| Formula | Symmetry | System | Theory | Remark | Quadrupole coupling eQVzz/h of ¹⁷O [MHz] | Net spin on the atom (in its Voronoi cell) [electrons] |
|---|---|---|---|---|---|---|
| HfO2 | Pca21 | F on O's site next to N on O's site, charge +1, spin 1/2, on the O site with 3 Hf at a mean 2.10 Å and the O site with 3 Hf at a mean 2.10 Å, about C1 symmetry, nucleus: O with 3 Hf at 2.03 to 2.15 Å, 2.81 Å from the atom with the most spin | r2SCAN on HSE06 geometries | the electron may be partly the host's own | 1.79 | 0.024 |